Calculated properties

crystal  space group  case  theory  result
CsU(PO4)2  C2/m  -  DFT-HSE06  theoretical minimum direct band gap 4.07 eV
TlHgPuBr6  P-31c  -  r²SCAN+U  Pu 5f orbital occupancy per atom 5.2; centroid of the occupied Pu 5f PDOS (E_VBM = 0) -0.57 eV; Br 4p orbital occupancy per atom 5.4; centroid of the occupied Br 4p PDOS (E_VBM = 0) -1.91 eV
ScZr2Zn intermetallic  Immm  -  DFT-r2SCAN  bare intraband plasma frequency ħω_p 3.73 eV; minimum unscreened plasma energy over polarizations 2.99 eV; energy of the lowest plasmon mode 6.03 eV; −ε_1/ε_2 at 633 nm 0.06; opaque-surface solar absorptance α_sol 40 %; daylight transmittance of a 10 nm film 20 %
CaY12Co6 intermetallic  Im-3  -  DFT-r2SCAN  magnetization 0.031 T; spin polarization at the Fermi level -8 %
lanthanum gallium bromide LaGaBr4  C2/m  -  r²SCAN+rVV10  heat of formation -1.6 eV atom⁻¹
CsNaAsH  P3m1  -  r²SCAN+rVV10  in-plane (ab) electron effective mass 0.28 m₀; electron effective mass along c 0.42 m₀
PdF2-type CoF2  -  -  r²SCAN+U  splitting between the top valence band and the next same-spin band 0.00 eV
potassium zinc nickel fluoride K3Zn2NiF9  P-3m1  -  r²SCAN+U  Θ_CW -11 K
titanium cobalt ruthenium silicide TiCoRuSi  F-43m  -  DFT-r2SCAN  average partial charge on titanium by Bader partitioning 1.42 e; average partial charge on cobalt by Bader partitioning -0.29 e; average partial charge on ruthenium by Bader partitioning -1.18 e; average partial charge on silicon by Bader partitioning 0.06 e
strontium tin oxide SrSn3O4  P-62c  119Sn Mössbauer spectroscopy  DFT-r2SCAN  δ_IS (Sn, rel. to CaSnO3 or SnO2) 2.43 mm/s; quadrupolar splitting for Sn 2.43 mm/s; Sn-site V_zz -28.6 ×10²¹ V/m²; EFG asymmetry parameter η at the Sn site 0.40
lanthanum scandium platinum germanide La2ScPt3Ge4  P-4m2  -  DFT-r2SCAN  La-site V_zz 5.91 ×10²¹ V/m²; EFG asymmetry parameter η at the La site 0.42; absolute value of eQV_zz/h at the lanthanum nucleus 29.4 MHz; maximum lanthanum nuclear quadrupole resonance (NQR) frequency 6.19 MHz; Sc-site V_zz 0.06 ×10²¹ V/m²; EFG asymmetry parameter η at the Sc site 0.00
rubidium potassium sodium chloride Rb2K3NaCl6  C2/m  -  r²SCAN+rVV10  energy above hull (E_hull) 26 meV atom⁻¹; cohesive energy of the solid 3.36 eV atom⁻¹; volumetric mass density 2.38 g cm⁻³